Computed values

Within DD-RSH-CAM, Mn_Al in normal spinel Al2MgO4 (remark: this charge state isn't settled) is found to have a Mn–O nearest-neighbour bond length for charge -1 of 2.13 Å and a Δr(Mn) from the lattice site, q = -1 of 0.00 Å.
Within r2SCAN+rVV10, monolayer GaInSeTe2 in the α-In2Se3 structure (bottom to top: Te-Ga-Se-In-Te) (polar form: fourfold metal down, structure: reversed, fourfold metal up, lattice of the polar form) (remark: not checked against measurements; the reversed form is unstable) is found to have a r(Ga–Te) at the 6-coordinate Ga site of 2.75 Å, a r(Ga–Se) at the 6-coordinate Ga site of 2.85 Å, a r(In–Se) at the 4-coordinate In site of 2.52 Å and a r(In–Te) at the 4-coordinate In site of 2.80 Å.